crystal; symmetry; system; theory; remark; result; experiment
K3AgTe; P63/m; -; HSE06; -; E_f -0.61 eV/atom; -
MoCo3; Pm-3m; -; r2SCAN+SOC; -; "density of electronic states g(E) within roughly 0.2 eV on either side of the Fermi level 0.574 states/eV per atom; largest atomic spin magnetic moment 0.525 μ_B; maximum magnitude of the site-projected orbital moment 0.016 μ_B"; -
trigonal AlGa4N6Sc; P3m1; -; r2SCAN+rVV10+SOC; -; E_f -1.02 eV/atom; -
tetragonal Au3LiLu4; P4/mmm; -; PET-OMat-S (machine-learned potential); -; bulk elastic modulus 62 GPa; -
monoclinic MoTaW2; C2/m; -; MS0; -; "density of electronic states g(E) within roughly 0.2 eV on either side of the Fermi level 0.350 states/eV per atom; average electron speed at the Fermi level 8.050 10⁵ m/s"; -
tetragonal AsBr2Cl4NaRb2; I4/mmm; -; r2SCAN; -; volume 29.8 Å³ per atom; -
rhombohedral Cu3Sc4; R-3m; in the Sc4Ir3 lattice; PBEsol; -; density of electronic states g(E) within roughly 0.2 eV on either side of the Fermi level 0.987 states/eV per atom; -
tetragonal CoTa2; I4/mcm; -; RPA@r2SCAN; -; E_f -0.19 eV/atom; -
orthorhombic GeV5; Cmmm; at 5 GPa; r2SCAN; -; "longest Ge–X distance (X = first-shell neighbor) 3.113 Å; ΔV/V -2.407 %"; -
rhombohedral AlGa3InP5; R3m; -; HSE06; without LO-TO splitting; highest Γ-point phonon frequency 457 cm-1; -
cubic diamond (C); -; -1.2% uniaxial strain parallel to [111]; HSE06; -; computed min. direct gap 6.889 eV; unstrained C (diamond, Fd-3m): smallest direct gap = 7.5 eV (approximate)
tetragonal AsBr2FSr3; P4/mmm; -; r2SCAN; -; computed min. direct gap 1.900 eV; -